Computed values

α-bismuth selenide, 2D form, thickness of 2 layers by PBE+D3(BJ) => ionisation energy 5.55 eV